Task: estimate the DFT-HSE06 result for Sc_Hf in Hf1 O2 (Pca2_1) (charge +1, spin 1, about C1 symmetry, nucleus: O with 3 Hf at 2.06 to 2.16 Å, 2.67 Å from the atom with the most spin) (remark: a lower, rearranged state exists; the electron may be partly the host's own).
Answer: principal component of A(¹⁷O) with the smallest absolute value 0.79 MHz, intermediate-magnitude principal value of the ¹⁷O hyperfine tensor 1.37 MHz, largest-magnitude principal value of the ¹⁷O hyperfine tensor -9.87 MHz and core contribution to the ¹⁷O Fermi contact term 3.04 MHz